First-principles data

low-cristobalite SiO2(101) (single-silanol coverage: 4.9 nm⁻²), band of the bend of OH bonded to Si (mixed with the Si-O stretch of OH bonded to Si; motion of the slab's own bonds; 3 modes per cell) at the reacting site after the step O-SiMe3* + HfCl4 → O-HfCl3* + SiMe3Cl (earlier: SiMe3(NMe2) binds at O-H and loses NMe2 as HNMe2), cell area 1.6 nm² / r2SCAN+rVV10 (remark: such values missed their lab check in r2SCAN+rVV10; the product may have lower forms; less sure, as it couples to atoms that were held) / lowest harmonic frequency in the band 859 1/cm / highest harmonic frequency in the band 909 1/cm / harmonic infrared absorption frequency for surface-normal polarisation 889 1/cm / ω_harm (E ∥ surface) 875 1/cm
Si0.5Ge0.5(100), dimers OH-terminated on Si and H-terminated on Ge, alternating sides along the row, band of the antisymmetric deformation of CH3 bonded to N (12 modes per cell) at the reacting site after the step O-H* + Hf(NMe2)4 → O-Hf(NMe2)3* + HNMe2, cell area 1.2 nm² / r2SCAN+rVV10 (remark: one random arrangement of the alloy; the product may have lower forms) / lowest harmonic frequency in the band 1438 1/cm / highest harmonic frequency in the band 1508 1/cm
Ru(0001) covered by a quarter monolayer of hcp-hollow O in a (2×2) structure, band of the C-C stretch of CH bonded to two C and Ru (the 3rd highest in wavenumber of 3 such; 3 modes per cell) at the reacting site after the step RuCp2 → C10H9Ru* + H* (RuCp2 dissociates at a C-H bond of a ring), cell area 1.0 nm² / r2SCAN+rVV10 (remark: such values missed their lab check in r2SCAN+rVV10; the product may have lower forms) / lowest harmonic frequency in the band 1095 1/cm / highest harmonic frequency in the band 1124 1/cm
Si(111), with one OH on each top Si atom, band of the bend of OH bonded to Hf and Si (2 modes per cell) at the reacting site after the step O-H* + HfCl4 → O-HfCl3* + HCl, 1.2 nm² cell / r2SCAN+rVV10 (remark: an idealized termination; the product may have lower forms) / lowest harmonic frequency in the band 1035 1/cm / highest harmonic frequency in the band 1057 1/cm / harmonic infrared absorption frequency for surface-normal polarisation 1057 1/cm / ω_harm (E ∥ surface) 1041 1/cm
β-Si3N4(0001) with 6.0 NH2 and 6.0 NH per nm², band of the scissor of NH2 bonded to Si (mixed with the scissor of NH2 bonded to Hf; scissor of NH2 bonded to Hf and Si; 4 modes per cell) at the reacting site after the step N-HfCl(NH2)2* + NH3 → N-Hf(NH2)3* + HCl (earlier: HfCl4 binds at N-H and loses Cl as HCl, then NH3 replaces the grafted group's Cl with NH2, releasing HCl (twice)), 1.5 nm² cell / r2SCAN+rVV10 (remark: such values missed their lab check in r2SCAN+rVV10; the product may have lower forms) / lowest harmonic frequency in the band 1556 1/cm / highest harmonic frequency in the band 1585 1/cm